HSE06 hybrid DFT predicts that Cs2TiI3Cl3 (Fmm2) has a ΔHf of -1.66 eV atom⁻¹.